DFT results

Calculations on the (100) facet of CrNbO₄ (I4̄m2) (5.8 Å thick layer) with GGA-PBEsol yield a surface energy σ of 1.11 J/m2. Calculations on the (112̄0) facet of L11 CoPt (5.4 Å thick layer) with PET-OMat-S (machine-learned potential) yield a surface energy σ of 2.15 J/m2.